We ran DFT-r2SCAN on Li2MgNiO4 in I4/mmm and found that its theoretical band gap is 0.00 eV.
When Cu2 P4 S11 in C2, #5 is calculated with DFT-r2SCAN, the volume is 21.2 Å³ per atom.
We ran r2SCAN+rVV10 on Te4 V1 Zr1 in P2/m, #10 and found that its net magnetic moment is 0.00 μB per atom.
When Ba1 Fe1 In1 O4 in P2_1, #4 is calculated with r2SCAN+U, the volume is 13.4 Å³ per atom.